Task: estimate the ωB97X-D3(BJ) result for gaseous WCl2(NH2)⁻ (triplet, anion of: amidodichlorotungsten) (remark: a ground state's spin is unsure).
Answer: central atom–ligand distance d(W–Cl) 2.323 Å, W–N separation 1.929 Å, angle between two W–Cl bonds 129 deg and angle subtended at W by Cl and N 116 deg

Q: What does ωB97X-D3(BJ) give for the encounter complex in the gas-phase protolytic reaction of WCl$_{5}$ with N$_{2}$H$_{4}$ yielding W(NH$_{2}$NH)Cl$_{4}$ and HCl (doublet spin state)?
A: The interatomic distance R(W-Cl) for the bond cleaved during the reaction is 2.31 Å, the W-Cl MBO (bond broken on reaction) is 1.05, the interatomic distance R(H-N) for the bond cleaved during the reaction is 1.02 Å, the H-N MBO (bond broken on reaction) is 0.98, the separation of the tungsten and nitrogen atoms between which the reaction forms a bond is 2.29 Å and the Mayer bond order for the tungsten–nitrogen bond established in the course of the reaction is 0.56.